Computed values

At the DFT (LDA) level, NaIn2 (Fd-3m) shows a theoretical E_gap of 0.0 eV.